First-principles data

r²SCAN, with HSE06's ε∞ run on InCrTeO₆ [P321] finished: largest g_33 over all crystal orientations = 7.9 mV m/N, max. k_t² = 0.1 %, largest squared coupling factor of the thickness-shear mode = 0.3 %, maximum energy harvesting figure of merit e31,f²/ε = 0.7 GPa
r²SCAN, with HSE06's ε∞ run on Li₂MnSnO₄ [Pc] finished: largest g_33 over all crystal orientations = 214.8 mV m/N, max. k_t² = 18.8 %, largest squared coupling factor of the thickness-shear mode = 24.1 %, maximum energy harvesting figure of merit e31,f²/ε = 18.5 GPa